When Ga<sub>3</sub>B<sub>3</sub>As<sub>4</sub>Sb<sub>2</sub> (P3m1, no. 156) (-2.4% biaxial strain parallel to (0001)) is calculated with GGA-PBEsol, the volume per atom is 19 Å^3/atom.
We ran LDA+U on CoCaF<sub>6</sub> (R-3m, no. 166) and found that its magnetization M is 0.6 μ_B/atom.
We ran MVS on ordered MnCo<sub>2</sub>Si<sub>0.5</sub>Ge<sub>0.5</sub> (P4/mmm, no. 123) and found that its N(E) within ~0.2 eV of E<sub>F</sub> is 0.444 states/eV per atom, its spin polarization near the Fermi level is 10.76 % and its maximum local spin moment is 3.334 μ_B.
We ran AM05 on Ta<sub>5</sub>Zr<sub>3</sub>Si<sub>8</sub> (Pm, no. 6) (remark: doubtful: it includes the strain energy of another functional's geometry) and found that its formation energy per atom is -0.7 eV atom⁻¹.
We ran r²SCAN on HfCaSe<sub>3</sub> (Amm2, no. 38) and found that its optical transition energy (median) is 3.562 eV.
We ran vdW-DF on Ni<sub>3</sub>Pd<sub>2</sub>Mn<sub>2</sub> (C2/m, no. 12) and found that its N(E) within ~0.2 eV of E<sub>F</sub> is 0.844 states/eV per atom, its spin polarization near the Fermi level is -40.14 % and its maximum local spin moment is 3.648 μ_B.
We ran SG4 on Al3Sb2Se (Immm) and found that its volume per atom is 22 Å^3/atom.
When Hg<sub>3</sub>PbSeTe<sub>3</sub> (Pmm2, no. 25) is calculated with HLE17 (remark: doubtful), the hole conductivity effective mass (directional harmonic mean) is 2.473 m_0.
We ran r²SCAN on AgPtCuAl5 (P4mm) (+1.5% uniaxial strain along [001]) and found that its computed bandgap is 0.0 eV.
When HfZrTaNbSn2 (Aem2) is calculated with HSE (remark: doubtful: it includes the strain energy of another functional's geometry), the E − E(C2 ordering) is 0.763 meV atom⁻¹.
We ran PET-OMAD-S (machine-learned potential) on ZrBaN<sub>2</sub> (R-3m, no. 166) and found that its bulk modulus is 141 GPa.
We ran RPA@r2SCAN on ZrSnO<sub>3</sub> (Amm2, no. 38) (remark: doubtful: it includes the strain energy of another functional's geometry) and found that its formation energy per atom is -2.6 eV atom⁻¹.
We ran r2SCAN+D3(BJ) on C16H28CuN2O2 (C2/c) (-2.25% biaxial strain in the (100) plane) and found that its maximum local spin moment is 0.614 μ_B, its E<sub>strained</sub> − E<sub>unstrained</sub> is 0.227 meV atom⁻¹ and its average of the two in-plane principal stresses (tension taken as positive) is -0.356 GPa.
When AlB2N3 (P-3m1) is calculated with LDA, the volume per atom is 10 Å^3/atom.
When Al<sub>2</sub>NbZr<sub>3</sub>C<sub>2</sub> (P3m1, no. 156) is calculated with MS0, the N(E) within ~0.4 eV of E<sub>F</sub> is 0.347 states/eV per atom.
When Al<sub>3</sub>PtY<sub>4</sub> (Pmm2, no. 25) is calculated with HSE, the computed bandgap is 0.0 eV.
We ran HSE on ordered Hg<sub>0.2</sub>Cd<sub>0.8</sub>Se<sub>0.4</sub>Te<sub>0.6</sub> (R3m, no. 160) and found that its volume per atom is 33 Å^3/atom.
When MgZrIrIn (F-43m) is calculated with r2SCAN+rVV10, the electron effective mass is 1.07 m_0.
We ran GGA-PBEsol on ordered In<sub>1.25</sub>Ga<sub>0.25</sub>Al<sub>0.5</sub>NAs (Pm, no. 6) and found that its volume per atom is 19 Å^3/atom.
When HgAg<sub>3</sub>KC<sub>6</sub>N<sub>6</sub> (P312, no. 149) is calculated with r²SCAN (remark: doubtful: it relaxed to a cell whose proportions differ from the given one's by over 8%), the hole conductivity effective mass (directional harmonic mean) is 0.835 m_0.
When Zr<sub>2</sub>Al<sub>4</sub>C<sub>5</sub> (R-3m, no. 166) (uniaxially strained by +1% along [1-100]) is calculated with r²SCAN, the N(E) within ~0.4 eV of E<sub>F</sub> is 0.152 states/eV per atom, the E<sub>strained</sub> − E<sub>unstrained</sub> is 1.268 meV atom⁻¹ and the uniaxial tensile stress (negative in compression) is 3.428 GPa.
We ran MACE-MPA-0 (machine-learned potential) on ordered MgSb<sub>0.5</sub>As<sub>1.5</sub> (Cmc2<sub>1</sub>, no. 36) (at 0.5 GPa) and found that its volume per atom is 28 Å^3/atom.
When C<sub>4</sub>H<sub>3</sub>P<sub>3</sub> (Pc, no. 7) is calculated with r2SCAN+D4, the volume per atom is 16 Å^3/atom.
We ran r2SCAN+rVV10 on AlMnCl<sub>6</sub> (C2/m, no. 12) and found that its maximum local spin moment is 3.807 μ_B.